First-principles data

Ag2BaGeS4 (001) (I222, #23), 4.0 Å film by GGA-PBEsol → E_vac − E_CBM 3.7 eV
ZnBr2 (zinc bromide) (I-42d, #122), (110) surface, 10.2 Å film by r²SCAN → E_vac − E_CBM 3.7 eV
Rb2ZrBr6 (rubidium zirconium bromide), (111)-cut slab, about 12 Å thick (on the ordered crystal's own axes), with Cs for the outermost Rb by r²SCAN → E_vac − E_CBM 3.2 eV
BaSbAsO6 (P312), (11-20) surface, 10.3 Å film by BEEF-vdW → E_vac − E_CBM 4.6 eV
Pb2CdS3 (lead cadmium sulfide) (Cmcm, #63), (001) surface, 8.7 Å film by HSE12 → E_vac − E_CBM 3.0 eV
F2MnO6S2 (P-3, #147), two-dimensional crystal, 1 layer by LDA+U → E_vac − E_CBM 2.3 eV
HfP2O6F2 (P-3m1), sheet, 2 layers by rVV10 → E_vac − E_CBM 3.3 eV
Sc2V3O8 (C2/m), (100) surface, 5.0 Å film by r²SCAN+rVV10 → E_vac − E_CBM 1.3 eV
HNSr (110) (I4mm, #107), 10.6 Å film by r²SCAN → E_vac − E_CBM 1.0 eV
AlAs2In2P (100) (I-4m2, #119), 8.3 Å film by HSE → E_vac − E_CBM 3.7 eV
Cs2MgI4 (cesium magnesium iodide) (I4/mmm, #139), (100) surface, 5.8 Å film by r²SCAN → E_vac − E_CBM 1.9 eV
Cs3Rb2CuSb2 (cesium rubidium copper antimonide) (R-3m, #166), (11-20) surface, 12.5 Å film by DFT-LDA → E_vac − E_CBM 2.2 eV
Fr2NaInF6 (francium sodium indium fluoride) (Fm-3m, #225), (110) surface, 6.4 Å film by HSE → E_vac − E_CBM 1.9 eV
ZrS3 (zirconium sulfide) (P21/m, #11), two-dimensional crystal, 1 layer by DFT-LDA → E_vac − E_CBM 5.1 eV
CdBr2 (cadmium bromide), two-dimensional crystal by HSE12s → E_vac − E_CBM 3.6 eV
Cd2HgO3 (cadmium mercury oxide) (R-3m, #166), (11-20) surface, 5.1 Å film by GGA-PBEsol → E_vac − E_CBM 4.7 eV